Formula, Space group, Method, Calculated VBM–CBM gap [eV]
Tl4Ru2OCl10, I4/mmm, r2SCAN+rVV10, 0.42
Sr2LaNbO6, C2/m, r2SCAN meta-GGA, 3.66
Tl3AcAs2O6, P-3m1, HSE06 hybrid DFT, 3.66
RhIrPt, P3m1, HSE06 hybrid DFT, 0.00
HfRhPtAu, I-4m2, r2SCAN meta-GGA, 0.00
Fe7Ni2, P-3m1, r2SCAN meta-GGA, 0.00
SrCeAg2F8, Pmmm, HSE06 hybrid DFT, 1.67
CsSrBr2Cl, P4/mmm, HSE06 hybrid DFT, 5.62
C4H3O2N2I, P2_1, HSE06 hybrid DFT, 4.07
C9H14Br2N4, P21/m, HSE06 hybrid DFT, 4.32
Zn2Sn2SbP3, C2, GW (G0W0@r2SCAN), 1.07
Hg3MoTe2F6, C2/m, HSE06 hybrid DFT, 1.88
LiAcO(TeO3), P2_1/m, HSE06 hybrid DFT, 4.05
Pd5PtAl6, Immm, r2SCAN meta-GGA, 0.00
La4PdSn3, Pmm2, HSE06 hybrid DFT, 0.00
Cu2O(AsO4), Pc, HSE06 hybrid DFT, 1.29